First-principles data

## Sc8Te (space group I4/mmm)
r²SCAN results
Sc spin moment magnitude (with SOC): 0.30 μB
total spin magnetic moment with spin-orbit coupling: 0.28 μB per formula unit

## Sc5CBi2Sb (space group P4/mmm)
r²SCAN results
Sc spin moment magnitude (with SOC): 0.16 μB
total spin magnetic moment with spin-orbit coupling: 1.49 μB per formula unit